At the DFT (r2SCAN) level, CaO [Fm-3m] (under (110)[1-10] shear, all other stress components relaxed) (remark: past the first instability in r2SCAN) shows a shortest Ca-O distance (among the unstrained crystal's neighbours, at the highest stress) of 2.24 Å and a longest Ca-O distance (among the unstrained crystal's neighbours, at the highest stress) of 2.82 Å.